Calculations on a nitrogen dangling bond with two Si neighbours and one Ga neighbour plus an added F atom, near the interface of Si3N4 grown on the polar faces of Al0.25Ga0.75N (d = 1.1 Å into a-Si3N4 from the metal-polar (0001) Al0.25Ga0.75N interface (#1)) with HISS (remark: one site in one model; the site was built around H, so may be tight; a lower structure may be missing; the passivant doesn't stay bonded at the defect; the defect moves or rebonds away from this site; not checked against measurements) yield a reaction energy ΔE of passivation by atom exchange with F2 molecules, for a Fermi level in the middle of the Al0.25Ga0.75N band gap (ΔE < 0 if exothermic) of -0.54 eV and a passivation energy ΔE_pass with HF as precursor and 1/2 H2 as by-product (negative = exothermic), EF at midgap of Al0.25Ga0.75N of 2.50 eV.
Calculations on V_As with 2 F added near the interface of Al2O3 on As-terminated GaAs(001) (0.7 Å below the upper Al2O3/As-terminated GaAs(001) interface (interface 1), in the GaAs) with DFT-HSE06 (remark: one site in one model; includes a wider rearrangement of the stack; the defect moves or rebonds away from this site; not checked against measurements) yield a reaction energy ΔE of passivation by atom exchange with F2 molecules, for a Fermi level in the middle of the GaAs band gap (ΔE < 0 if exothermic) of -10.32 eV and a passivation reaction energy (negative if exothermic) from 2 HF, releasing H2 (Fermi level at mid-gap of GaAs) of -4.51 eV.
With DFT-r2SCAN, we obtain for a regular Si-Si bond with added F near the interface of SiO2 on Si0.75Ge0.25(001) strained to Si (d_int = 1.6 Å (in Si0.75Ge0.25, from interface #1)) (remark: one site in one model; not checked against measurements) a reaction energy ΔE of passivation by atom exchange with F2 molecules, for a Fermi level in the middle of the Si0.75Ge0.25 band gap (ΔE < 0 if exothermic) of -3.03 eV and a passivation energy ΔE_pass with HF as precursor and 1/2 H2 as by-product (negative = exothermic), EF at midgap of Si0.75Ge0.25 of -0.21 eV.
Calculations on a V_N carrying 2 extra F atoms near the SiO2/GaN(1-100) heterointerface (d_int = 0.5 Å (in GaN, from interface #1)) with DFT-r2SCAN (remark: one site in one model; includes a wider rearrangement of the stack; not checked against measurements) yield a reaction energy ΔE of passivation by atom exchange with F2 molecules, for a Fermi level in the middle of the GaN band gap (ΔE < 0 if exothermic) of -8.57 eV and a passivation reaction energy (negative if exothermic) from 2 HF, releasing H2 (Fermi level at mid-gap of GaN) of -2.94 eV.